Simulation summary

* monoclinic HfO2 (P21/c), N on O's site next to Ta on Hf's site, on the O site with 3 Hf neighbours at a mean 2.08 Å, net spin 1 μB at charge +3 and 0 μB at charge +2, in a metastable form at charge +3: r2SCAN + one-dimensional multiphonon theory with HSE06 coupling (remark: one charge is never the lowest (negative U); the pair isn't bound at some charges; the host also self-traps holes; from an extrapolated curve; the repulsion is overstated; such values missed their lab check badly, and real capture can be far faster) σp(T = 300 K) for direct multiphonon capture of a hole at a defect of charge +2 3.5e-21 cm²
* substitutional Ga on the Si site near the interface of SiO2 on the polar faces of Al0.25Ga0.75N, 1.8 Å into the amorphous SiO2 from interface 1, the metal face, (0001), of Al0.25Ga0.75N against SiO2, at a site bonded to 4 O: TASK (remark: one site in one model; the same calculation in HSE06 missed its lab check) E(0/-1) − EV, with EV of Al0.25Ga0.75N 0.33 eV